DFT results

With r2SCAN, we obtain for HgCd₅Te₆ in C2/m, monoclinic a density of states within about 0.4 eV of the Fermi level of 0.142 states/eV per atom.
With LAK, we obtain for WGeSi in C2/m (+2.4% biaxial strain in the (010) plane) a density of states within about 0.4 eV of the Fermi level of 0.161 states/eV per atom.
With SCAN, we obtain for NiPtTi₂Si₂ in Pmn2₁, orthorhombic (+1.5% biaxial strain in the (010) plane) a density of states within about 0.4 eV of the Fermi level of 0.431 states/eV per atom, an energy relative to the unstrained cell of 6.659 meV/atom and a mean in-plane stress, positive in tension of 5.510 GPa.
Calculations on VTiO₄ in P2₁/c, monoclinic (+0.5% biaxial strain in the (001) plane) with r2SCAN (remark: doubtful) yield a density of states within about 0.4 eV of the Fermi level of 0.341 states/eV per atom and a spin polarisation near the Fermi level of 97.86 %.
Calculations on Pt₆HfSi₆ in P6/mmm, hexagonal (at 10 GPa) with TPSS (remark: doubtful) yield a density of states within about 0.4 eV of the Fermi level of 0.429 states/eV per atom.
With LDA, we obtain for Mn₂AsCl in P4mm, tetragonal (+2.4% biaxial strain in the (001) plane, other dimensions held) (remark: doubtful) a density of states within about 0.4 eV of the Fermi level of 0.381 states/eV per atom.
With PBE, we obtain for Ti₃Ba₃O₈ in C2/m, monoclinic (+2% uniaxial strain along [100], other dimensions held) a density of states within about 0.4 eV of the Fermi level of 0.310 states/eV per atom, a spin polarisation near the Fermi level of 46.97 %, a largest spin moment on one atom of 0.528 μB, an energy relative to the unstrained cell of 3.588 meV/atom and a uniaxial stress, positive in tension of 4.124 GPa.
Calculations on TiCrCN in Cm, monoclinic (+1.5% biaxial strain in the (001) plane, other dimensions held) with LDA yield a density of states within about 0.4 eV of the Fermi level of 0.489 states/eV per atom and a largest spin moment on one atom of 1.397 μB.
Calculations on Al₄W in Cm, monoclinic (-0.5% biaxial strain in the (010) plane) with PBE (remark: doubtful) yield a density of states within about 0.4 eV of the Fermi level of 0.283 states/eV per atom.
With PBE, we obtain for Fe₂OF₃ in Amm2, orthorhombic (remark: doubtful) a density of states within about 0.4 eV of the Fermi level of 0.623 states/eV per atom, a spin polarisation near the Fermi level of -72.60 % and a largest spin moment on one atom of 3.950 μB.
With PBEsol, we obtain for WS2 in P21/c a density of states within about 0.4 eV of the Fermi level of 0.257 states/eV per atom and an energy relative to the P42/mnm structure of -121.2 meV/atom.
Calculations on SbVS4 in P63/mmc with PBE+D3(BJ) yield a density of states within about 0.4 eV of the Fermi level of 0.577 states/eV per atom, a spin polarisation near the Fermi level of 43.23 % and a largest spin moment on one atom of 1.003 μB.